Simulation summary

At the r²SCAN level, Cs2NaAgF6 in No. 225 shows a formation energy from the elements of -2.4 eV per atom.

According to r2SCAN+rVV10, ThIrC6 in No. 191 has a formation energy from the elements of -0.2 eV per atom.

According to r2SCAN+rVV10, Nd2TiNb2O10 in No. 14 has a formation energy from the elements of -3.4 eV per atom.

According to r²SCAN, Sc3IrPt2Sn3 in No. 189 has a formation energy from the elements of -1.0 eV per atom.

According to r²SCAN, TiVMoB7 in No. 10 has a formation energy from the elements of -0.6 eV per atom.

At the r2SCAN+U level, Na2NiFeO4 in No. 2 shows a formation energy from the elements of -1.6 eV per atom.

According to GGA-PBE, BaAg2In2 in No. 139 has a formation energy from the elements of -0.3 eV per atom.

According to r2SCAN+rVV10, Cs2ThF6 in Fm-3m has a formation energy from the elements of -3.7 eV per atom.

According to r2SCAN+rVV10, LuMg2InTe5 in No. 156 has a formation energy from the elements of -1.0 eV per atom.

At the GGA-PBEsol level, SrTa2O6 in P4/mmm shows a formation energy from the elements of -3.1 eV per atom.

At the r²SCAN level, hexagonal Mn5Si3 in No. 193 shows a formation energy from the elements of -0.4 eV per atom. As measured, Mn5Si3 (P63/mcm) has a formation enthalpy of -242 kJ/mol (298 K).

According to r²SCAN, Sc3Co4Al in No. 166 has a formation energy from the elements of -0.3 eV per atom.

According to GGA-PBE, La2HSe2Cl in No. 72 has a formation energy from the elements of -1.8 eV per atom.

At the r2SCAN+U level, CrV4O6 in P1 shows a formation energy from the elements of -2.2 eV per atom.

At the r2SCAN+U level, VOF in No. 92 shows a formation energy from the elements of -2.8 eV per atom.

According to GGA-PBE, Dy2Pd2In in P4/mbm has a formation energy from the elements of -0.9 eV per atom.

According to r²SCAN, Y2NiOs3 in P63/mmc has a formation energy from the elements of -0.3 eV per atom.

According to r²SCAN, GdGa3 in No. 221 has a formation energy from the elements of -0.5 eV per atom.

According to r²SCAN, TlMnCrSe3 in No. 63 has a formation energy from the elements of -0.7 eV per atom.

At the r2SCAN+D4 level, S4N2 in No. 102 shows a formation energy from the elements of 0.4 eV per atom.

According to GGA-PBE, CaTb2Mg2 in No. 139 has a formation energy from the elements of -0.1 eV per atom.

According to r2SCAN+rVV10, W3Te2Se4 in No. 63 has a formation energy from the elements of -0.4 eV per atom.

At the r²SCAN level, Fe5AlSi2 in No. 166 shows a formation energy from the elements of -0.2 eV per atom.

At the r²SCAN level, Cs4Na2Ir2O9 in No. 69 shows a formation energy from the elements of -1.2 eV per atom.

According to GGA-PBE, CsCrF3 in No. 127 has a formation energy from the elements of -2.5 eV per atom.

At the r2SCAN+U level, Cs2NiFeO4 in No. 82 shows a formation energy from the elements of -1.5 eV per atom.

At the r2SCAN+D4 level, tetragonal PCl5 shows a formation energy from the elements of -0.8 eV per atom. When PCl5 (P4/n) is measured, the formation enthalpy is -106 kcal/mol (relative to white phosphorus).

According to r²SCAN, Pt2HgZn in P4/mmm has a formation energy from the elements of -0.3 eV per atom.

According to r²SCAN, CaCu2Sn in No. 166 has a formation energy from the elements of -0.3 eV per atom.

According to r2SCAN+rVV10, IrSBr in No. 12 has a formation energy from the elements of -0.4 eV per atom.

At the r²SCAN level, ZnNiO2 in I41/amd shows a formation energy from the elements of -1.3 eV per atom.

According to r²SCAN, NaWSbO6 in No. 1 has a formation energy from the elements of -2.0 eV per atom.